First-principles data

Compound & Space group & Theory & Result \\
\hline
MgWO$_{4}$·H$_{2}$O & Pnma, #62 & r²SCAN & electron polaron level below the CBM 2.60 eV; E$_{ST}$ (electron) 1.10 eV; E$_{CBM}$ − E$_{level}$ for an electron self-trapped on tungsten 2.60 eV \\
scheelite-type BaWO4 & I41/a & r²SCAN & electron polaron level below the CBM 2.50 eV; E$_{ST}$ (electron) 1.01 eV \\
InVTe$_{2}$O$_{8}$ & P2$_{1}$/c, #14 & r2SCAN+rVV10 & electron polaron level below the CBM 1.70 eV; E$_{ST}$ (electron) 0.72 eV \\
CsLa(CO$_{3}$)$_{2}$ & C2/c, #15 & r²SCAN & electron polaron level below the CBM 3.37 eV; E$_{ST}$ (electron) 0.95 eV \\
KVO$_{3}$·H$_{2}$O & Pna2$_{1}$, #33 & r²SCAN & electron polaron level below the CBM 1.46 eV; E$_{ST}$ (electron) 0.63 eV; E$_{CBM}$ − E$_{level}$ for an electron self-trapped on vanadium 1.46 eV \\
KTaMoO6 & P2 & r²SCAN & electron polaron level below the CBM 1.26 eV; E$_{ST}$ (electron) 0.48 eV; E$_{ST}$ (electron localised on a metal or metalloid) 0.48 eV \\
SrY2Si3O10 & P-1 & r²SCAN & electron polaron level below the CBM 1.75 eV; E$_{ST}$ (electron) 0.49 eV; E$_{CBM}$ − E$_{level}$ for an electron self-trapped on yttrium 1.75 eV \\
Li2Nb4O11 & C2/c & r²SCAN & electron polaron level below the CBM 0.90 eV; E$_{ST}$ (electron) 0.19 eV \\
Bi$_{2}$TeO$_{6}$ & Cmce, #64 & r²SCAN & electron polaron level below the CBM 0.83 eV; E$_{ST}$ (electron) 0.02 eV; E$_{ST}$ (electron localised on a metal or metalloid) 0.02 eV \\
Bi$_{3}$NbO$_{7}$ & C222$_{1}$, #20 & r²SCAN & electron polaron level below the CBM 0.49 eV; E$_{ST}$ (electron) 0.11 eV; E$_{ST}$ (electron localised on a metal or metalloid) 0.11 eV \\
Li$_{7}$AlNb$_{2}$O$_{10}$ & P2/c, #13 & r²SCAN & electron polaron level below the CBM 2.23 eV; E$_{ST}$ (electron) 0.89 eV; E$_{CBM}$ − E$_{level}$ for an electron self-trapped on niobium 2.23 eV \\
Sr$_{5}$Ta$_{4}$O$_{15}$ & P-3m1, #164 & r²SCAN & electron polaron level below the CBM 0.98 eV; E$_{ST}$ (electron) 0.33 eV; E$_{ST}$ (electron localised on a metal or metalloid) 0.33 eV \\
layered perovskite strontium pyroniobate & Cmc2$_{1}$, #36 & r²SCAN & electron polaron level below the CBM 0.86 eV; E$_{ST}$ (electron) 0.23 eV; E$_{CBM}$ − E$_{level}$ for an electron self-trapped on niobium 0.86 eV \\
Ti$_{2}$GeO$_{6}$ & Pnnm, #58 & r²SCAN & electron polaron level below the CBM 0.74 eV; E$_{ST}$ (electron) 0.12 eV \\
lanthanum orthotellurate & P1, #1 & r²SCAN & electron polaron level below the CBM 2.77 eV; E$_{ST}$ (electron) 1.35 eV; E$_{ST}$ (electron localised on a metal or metalloid) 1.35 eV \\
Ti$_{3}$Sn$_{7}$O$_{20}$ & Cmmm, #65 & r²SCAN & electron polaron level below the CBM 0.93 eV; E$_{ST}$ (electron) 0.28 eV \\
fergusonite lanthanum niobate & - & r²SCAN & electron polaron level below the CBM 1.70 eV; E$_{ST}$ (electron) 0.70 eV \\
molybdenum trioxide & P6$_{3}$/m, #176 & r²SCAN & electron polaron level below the CBM 1.38 eV; E$_{ST}$ (electron) 0.51 eV \\
Hf$_{4}$As$_{8}$O$_{27}$ & P2$_{1}$, #4 & r²SCAN & electron polaron level below the CBM 3.07 eV; E$_{ST}$ (electron) 1.57 eV; E$_{ST}$ (electron localised on a metal or metalloid) 1.57 eV \\
TmTiO3Cl & C2/m & r²SCAN & electron polaron level below the CBM 1.27 eV; E$_{ST}$ (electron) 0.47 eV \\
Ba2BiAlO6 & R-3m & r²SCAN & electron polaron level below the CBM 1.19 eV; E$_{ST}$ (electron) 0.27 eV \\